Computed values

Task: estimate the r2SCAN result for a freestanding 1.32-nm-thick (111)-oriented thin film of Rh (Fm$\bar{3}$m) (6 atomic layers) (remark: magnetic here, unlike the bulk, perhaps spuriously).
Answer: relaxed interlayer spacing (layers 1 and 2 from the top) 2.157 Å, relaxed interlayer spacing (layers 2 and 3 from the top) 2.179 Å and relaxed interlayer spacing (layers 3 and 4 from the top) 2.213 Å

Q: What does r2SCAN give for a freestanding 0.47-nm-thick (111)-oriented thin film of Al$_{3}$Sc (Pm$\bar{3}$m) (2 atomic layers)?
A: The relaxed interlayer spacing (layers 1 and 2 from the top) is 2.425 Å.